- monoclinic MnO6Sm2Ti (P2_1/c): r2SCAN+U phonon free energy F_ph(50 K) 59 meV/atom, phonon free energy F_ph(100 K) 58 meV/atom, phonon free energy F_ph(200 K) 47 meV/atom, phonon free energy F_ph(298 K) 30 meV/atom, phonon free energy F_ph(600 K) -63 meV/atom, phonon free energy F_ph(1000 K) -242 meV/atom
- triclinic FeMgO14P4V (P1): r2SCAN+U phonon free energy F_ph(50 K) 95 meV/atom, phonon free energy F_ph(100 K) 94 meV/atom, phonon free energy F_ph(200 K) 88 meV/atom, phonon free energy F_ph(298 K) 75 meV/atom, phonon free energy F_ph(600 K) 6 meV/atom, phonon free energy F_ph(1000 K) -136 meV/atom
- orthorhombic HfP2 (Pnma): r2SCAN phonon free energy F_ph(50 K) 44 meV/atom, phonon free energy F_ph(100 K) 41 meV/atom, phonon free energy F_ph(200 K) 29 meV/atom, phonon free energy F_ph(298 K) 7 meV/atom, phonon free energy F_ph(600 K) -102 meV/atom, phonon free energy F_ph(1000 K) -305 meV/atom
- monoclinic In2S3TeZn (P2/m): r2SCAN+rVV10 phonon free energy F_ph(50 K) 31 meV/atom, phonon free energy F_ph(100 K) 26 meV/atom, phonon free energy F_ph(200 K) 5 meV/atom, phonon free energy F_ph(298 K) -26 meV/atom, phonon free energy F_ph(600 K) -165 meV/atom, phonon free energy F_ph(1000 K) -409 meV/atom
- orthorhombic Cl3CsPb (Pnma): r2SCAN+rVV10 phonon free energy F_ph(50 K) 14 meV/atom, phonon free energy F_ph(100 K) 4 meV/atom, phonon free energy F_ph(200 K) -31 meV/atom, phonon free energy F_ph(298 K) -78 meV/atom, phonon free energy F_ph(600 K) -267 meV/atom, phonon free energy F_ph(1000 K) -577 meV/atom
- monoclinic O8P2ScV (C2/m): r2SCAN+U phonon free energy F_ph(50 K) 93 meV/atom, phonon free energy F_ph(100 K) 93 meV/atom, phonon free energy F_ph(200 K) 87 meV/atom, phonon free energy F_ph(298 K) 75 meV/atom, phonon free energy F_ph(600 K) 8 meV/atom, phonon free energy F_ph(1000 K) -131 meV/atom
- BaCuSi2O6 (I41/acd): r2SCAN phonon free energy F_ph(50 K) 82 meV/atom, phonon free energy F_ph(100 K) 80 meV/atom, phonon free energy F_ph(200 K) 70 meV/atom, phonon free energy F_ph(298 K) 54 meV/atom, phonon free energy F_ph(600 K) -29 meV/atom, phonon free energy F_ph(1000 K) -192 meV/atom
- rhombohedral P3Sn4 (R-3m): r2SCAN phonon free energy F_ph(50 K) 26 meV/atom, phonon free energy F_ph(100 K) 21 meV/atom, phonon free energy F_ph(200 K) -1 meV/atom, phonon free energy F_ph(298 K) -35 meV/atom, phonon free energy F_ph(600 K) -182 meV/atom, phonon free energy F_ph(1000 K) -437 meV/atom
- monoclinic MnSeO4·H2O (C2/c): r2SCAN+U phonon free energy F_ph(50 K) 125 meV/atom, phonon free energy F_ph(100 K) 123 meV/atom, phonon free energy F_ph(200 K) 114 meV/atom, phonon free energy F_ph(298 K) 99 meV/atom, phonon free energy F_ph(600 K) 22 meV/atom, phonon free energy F_ph(1000 K) -129 meV/atom
- A-type Eu2O3: r2SCAN phonon free energy F_ph(50 K) 49 meV/atom, phonon free energy F_ph(100 K) 47 meV/atom, phonon free energy F_ph(200 K) 34 meV/atom, phonon free energy F_ph(298 K) 12 meV/atom, phonon free energy F_ph(600 K) -95 meV/atom, phonon free energy F_ph(1000 K) -294 meV/atom
- monoclinic Ag2HgS3SeSi (Cm): r2SCAN phonon free energy F_ph(50 K) 32 meV/atom, phonon free energy F_ph(100 K) 25 meV/atom, phonon free energy F_ph(200 K) 0.0 meV/atom, phonon free energy F_ph(298 K) -36 meV/atom, phonon free energy F_ph(600 K) -187 meV/atom, phonon free energy F_ph(1000 K) -446 meV/atom
- CoSbS3 (Pnma): r2SCAN phonon free energy F_ph(50 K) 42 meV/atom, phonon free energy F_ph(100 K) 39 meV/atom, phonon free energy F_ph(200 K) 25 meV/atom, phonon free energy F_ph(298 K) 1 meV/atom, phonon free energy F_ph(600 K) -114 meV/atom, phonon free energy F_ph(1000 K) -325 meV/atom
- monoclinic C2H4K2N8O2 (P2_1/c): r2SCAN+rVV10 phonon free energy F_ph(50 K) 157 meV/atom, phonon free energy F_ph(100 K) 155 meV/atom, phonon free energy F_ph(200 K) 146 meV/atom, phonon free energy F_ph(298 K) 133 meV/atom, phonon free energy F_ph(600 K) 65 meV/atom, phonon free energy F_ph(1000 K) -67 meV/atom
- monoclinic La2N2Se (C2/c): r2SCAN phonon free energy F_ph(50 K) 48 meV/atom, phonon free energy F_ph(100 K) 45 meV/atom, phonon free energy F_ph(200 K) 28 meV/atom, phonon free energy F_ph(298 K) 2 meV/atom, phonon free energy F_ph(600 K) -116 meV/atom, phonon free energy F_ph(1000 K) -331 meV/atom
- triclinic MnNbO3 (P-1): r2SCAN+U phonon free energy F_ph(50 K) 63 meV/atom, phonon free energy F_ph(100 K) 62 meV/atom, phonon free energy F_ph(200 K) 53 meV/atom, phonon free energy F_ph(298 K) 37 meV/atom, phonon free energy F_ph(600 K) -50 meV/atom, phonon free energy F_ph(1000 K) -221 meV/atom
- cubic Cl6Cs2NaV (Fm-3m): r2SCAN+U+rVV10 phonon free energy F_ph(50 K) 26 meV/atom, phonon free energy F_ph(100 K) 20 meV/atom, phonon free energy F_ph(200 K) -4 meV/atom, phonon free energy F_ph(298 K) -39 meV/atom, phonon free energy F_ph(600 K) -191 meV/atom, phonon free energy F_ph(1000 K) -451 meV/atom